First-principles data

formula & space group & system & theory & remark & result \\
\hline
alpha-aluminum oxide & R$\bar{3}$c & H interstitial complexed with a native O interstitial ($\mathrm{H_{i}}$–$\mathrm{O_{i}}$), charge 0, spin 1/2, about C1 symmetry, nucleus: H with 1 O at 1.00 Å, part of the defect, 2.29 Å from the atom with the most spin & HSE06 & this charge is never the stable one & ¹H isotropic hyperfine coupling constant -20.7 MHz; ¹H anisotropic hyperfine constant b (A∥ = a + 2b) 18.6 MHz; N↑ − N↓ in the atom's Voronoi cell 0.010 electrons; s-projected spin magnetization within the atom's PAW sphere -0.005 electrons; PAW-sphere p spin population of the atom 0.003 electrons \\
baddeleyite-type hafnia & - & N substitutional on O complexed with a H interstitial ($\mathrm{N_{O}}$–$\mathrm{H_{i}}$), charge -1, spin 1/2, on the O site with 3 Hf at a mean 2.08 Å, about C1 symmetry, nucleus: H with 1 N at 1.03 Å and 2 Hf at 2.39 to 2.48 Å, part of the defect, 2.39 Å from the atom with the most spin & HSE06 & this charge is never the stable one & ¹H isotropic hyperfine coupling constant 6.54 MHz; ¹H anisotropic hyperfine constant b (A∥ = a + 2b) 1.86 MHz; N↑ − N↓ in the atom's Voronoi cell 0.011 electrons; s-projected spin magnetization within the atom's PAW sphere 0.002 electrons \\